Calculated properties

[r2SCAN meta-GGA] ZrPtCu2 intermetallic in No. 123: crystallographic density D_x = 11.21 g/cc, mean distance to the closest neighbouring atom = 2.725 angstrom, lattice parameter a = 3.854 angstrom, c-axis length = 4.126 angstrom, average distance from the Zr site to its 12 nearest neighbors = 2.790 angstrom
[DFT (PBEsol)] Pb2Cd3SSe4 in Imm2: crystallographic density D_x = 6.997 g/cc, mean distance to the closest neighbouring atom = 2.677 angstrom, lattice parameter a = 4.313 angstrom, lattice parameter b = 27.40 angstrom, c-axis length = 4.416 angstrom, average distance from the Pb site to its 4 nearest neighbors = 2.993 angstrom
[r2SCAN meta-GGA] AlGa3NP3 in No. 25: crystallographic density D_x = 4.072 g/cc, mean distance to the closest neighbouring atom = 2.166 angstrom, lattice parameter a = 3.655 angstrom, lattice parameter b = 7.429 angstrom, c-axis length = 5.152 angstrom, mean P–neighbor distance (4 nearest neighbors) = 2.335 angstrom
[r2SCAN meta-GGA] SrMg4S5 (strontium magnesium sulfide) in No. 12: crystallographic density D_x = 2.923 g/cc, mean distance to the closest neighbouring atom = 2.590 angstrom, lattice parameter a = 12.60 angstrom, lattice parameter b = 3.793 angstrom, c-axis length = 9.411 angstrom, lattice parameter β (conventional cell) = 119.3 °
[r2SCAN meta-GGA] LuIn2GaN4 (lutetium indium gallium nitride) in No. 156: crystallographic density D_x = 7.437 g/cc, mean distance to the closest neighbouring atom = 2.085 angstrom, lattice parameter a = 3.487 angstrom, c-axis length = 11.24 angstrom, average distance from the Lu site to its 4 nearest neighbors = 2.162 angstrom
[r2SCAN meta-GGA] WNb2Mo5 intermetallic in No. 139: crystallographic density D_x = 10.90 g/cc, mean distance to the closest neighbouring atom = 2.759 angstrom, lattice parameter a = 6.374 angstrom, c-axis length = 6.370 angstrom, average distance from the W site to its 8 nearest neighbors = 2.759 angstrom
[DFT (PBEsol)] BaCa2Zn2 intermetallic in No. 65: crystallographic density D_x = 3.640 g/cc, mean distance to the closest neighbouring atom = 2.972 angstrom, lattice parameter a = 4.448 angstrom, lattice parameter b = 16.64 angstrom, c-axis length = 4.294 angstrom, average distance from the Ba site to its 2 nearest neighbors = 3.464 angstrom
[HSE06 hybrid DFT] YScNb2O8 (yttrium scandium niobium oxide) in No. 3: crystallographic density D_x = 5.135 g/cc, mean distance to the closest neighbouring atom = 1.946 angstrom, lattice parameter a = 4.962 angstrom, lattice parameter b = 5.661 angstrom, c-axis length = 5.162 angstrom, lattice parameter β (conventional cell) = 93.02 °
[r2SCAN meta-GGA] ScZn2SbS5O in P1: crystallographic density D_x = 4.206 g/cc, mean distance to the closest neighbouring atom = 2.220 angstrom, lattice parameter a = 6.082 angstrom, lattice parameter b = 6.207 angstrom, c-axis length = 6.396 angstrom, mean O–neighbor distance (3 nearest neighbors) = 2.068 angstrom
[r2SCAN meta-GGA] Al4AsBi3 in No. 215: crystallographic density D_x = 5.673 g/cc, mean distance to the closest neighbouring atom = 2.609 angstrom, lattice parameter a = 6.189 angstrom, average distance from the Al site to its 4 nearest neighbors = 2.682 angstrom
[r2SCAN meta-GGA] BrCl3CsMgRb in No. 107: crystallographic density D_x = 3.229 g/cc, mean distance to the closest neighbouring atom = 2.819 angstrom, lattice parameter a = 5.062 angstrom, c-axis length = 17.22 angstrom, average Cl nearest-neighbor distance = 2.516 angstrom, average Br nearest-neighbor distance = 2.717 angstrom
[HSE06 hybrid DFT] MgCd3S4 (magnesium cadmium sulfide) in No. 215, (001) biaxial strain, ε = -1.6%: crystallographic density D_x = 4.150 g/cc, mean distance to the closest neighbouring atom = 2.484 angstrom, min. Mg–1NN distance = 2.451 angstrom, distance from magnesium to the furthest atom in its first coordination sphere = 2.451 angstrom, lattice strain perpendicular to the (001) planes = 2.216 %
[DFT (PBEsol)] lutetium hexaboride in No. 221: crystallographic density D_x = 5.964 g/cc, mean distance to the closest neighbouring atom = 1.805 angstrom, lattice parameter a = 4.057 angstrom, average distance from the Lu site to its 24 nearest neighbors = 2.979 angstrom [measured: density = 5.76 g/cm³ (cubic, CsCl type), a = 4.11 Å (cubic, CsCl type)]
[r2SCAN meta-GGA] Li2TiSe3 (lithium titanium selenide) in No. 44: crystallographic density D_x = 3.365 g/cc, mean distance to the closest neighbouring atom = 2.428 angstrom, lattice parameter a = 4.083 angstrom, lattice parameter b = 12.12 angstrom, c-axis length = 5.956 angstrom, average distance from the Li site to its 4 nearest neighbors = 2.578 angstrom
[r2SCAN meta-GGA] OSiTi2 in No. 160: crystallographic density D_x = 4.762 g/cc, mean distance to the closest neighbouring atom = 2.282 angstrom, lattice parameter a = 2.817 angstrom, c-axis length = 21.29 angstrom, average distance from the Si site to its 6 nearest neighbors = 2.687 angstrom
[r2SCAN meta-GGA] MoWV8 in P-1: crystallographic density D_x = 8.308 g/cc, mean distance to the closest neighbouring atom = 2.588 angstrom, lattice parameter a = 4.989 angstrom, lattice parameter b = 4.995 angstrom, c-axis length = 6.047 angstrom, mean Mo–neighbor distance (8 nearest neighbors) = 2.607 angstrom
[r2SCAN meta-GGA] Br5IInRb2Sc in No. 1: crystallographic density D_x = 3.747 g/cc, mean distance to the closest neighbouring atom = 2.900 angstrom, lattice parameter a = 7.670 angstrom, lattice parameter b = 7.785 angstrom, c-axis length = 8.263 angstrom, average I nearest-neighbor distance = 3.006 angstrom
[r2SCAN meta-GGA] ZnHgS2 (zinc mercury sulfide) in No. 31: crystallographic density D_x = 5.822 g/cc, mean distance to the closest neighbouring atom = 2.391 angstrom, lattice parameter a = 4.001 angstrom, lattice parameter b = 7.075 angstrom, mean Zn–neighbor distance (4 nearest neighbors) = 2.368 angstrom, mean Hg–neighbor distance (4 nearest neighbors) = 2.552 angstrom
[r2SCAN+D3(BJ)] Rb2HfI6 (rubidium hafnium iodide) in No. 148: crystallographic density D_x = 4.842 g/cc, mean distance to the closest neighbouring atom = 3.042 angstrom, lattice parameter a = 8.195 angstrom, c-axis length = 19.65 angstrom, average distance from the Rb site to its 6 nearest neighbors = 3.891 angstrom
[r2SCAN meta-GGA] CaLa2InN in P4/mmm: crystallographic density D_x = 5.673 g/cc, mean distance to the closest neighbouring atom = 2.733 angstrom, lattice parameter a = 5.132 angstrom, c-axis length = 4.965 angstrom, average distance from the Ca site to its 2 nearest neighbors = 2.483 angstrom
[r2SCAN meta-GGA] HgInPSe in R3m: crystallographic density D_x = 6.449 g/cc, mean distance to the closest neighbouring atom = 2.536 angstrom, mean P–neighbor distance (4 nearest neighbors) = 2.541 angstrom
[r2SCAN meta-GGA] W3TaN4 (tungsten tantalum nitride) in No. 6: crystallographic density D_x = 13.61 g/cc, mean distance to the closest neighbouring atom = 1.977 angstrom, lattice parameter a = 5.132 angstrom, lattice parameter b = 2.996 angstrom, c-axis length = 6.256 angstrom, lattice parameter β (conventional cell) = 90.49 °
[r2SCAN meta-GGA] Sc2SeTe3Zn in No. 1: crystallographic density D_x = 4.361 g/cc, mean distance to the closest neighbouring atom = 2.592 angstrom, lattice parameter a = 6.059 angstrom, lattice parameter b = 6.226 angstrom, c-axis length = 7.557 angstrom, average distance from the Zn site to its 4 nearest neighbors = 2.624 angstrom
[r2SCAN meta-GGA] Ti3Mo3Au2 in R32: crystallographic density D_x = 10.66 g/cc, mean distance to the closest neighbouring atom = 2.586 angstrom, lattice parameter a = 7.096 angstrom, c-axis length = 8.840 angstrom, average distance from the Mo site to its 14 nearest neighbors = 2.931 angstrom